Computed values

hydrogen-terminated Si(001)-2×1 surface with SB steps in the rebonded configuration, reaction AsH3(g) + H* → AsH2* + H2(g) (exchange with a surface group; the two bonds swap partners) at a surface Si atom that is rebonded to a step, slab model with a 4.73 nm² lateral cell / rev-vdW-DF2//r²SCAN+rVV10 (remark: not checked against measurements) / adsorption energy of the reactant before it reacts (negative values mean binding) -0.24 eV / overall reaction energy, from separated reactants to separated products -0.43 eV / E(adsorbed products) − E(separated reactants), before desorption -0.48 eV / energy required to desorb the gaseous product 0.04 eV